DFT results

PBE run on monoclinic ZrVC2 (zirconium vanadium carbide) (space group C2/m) finished: formation enthalpy = -0.6 eV/atom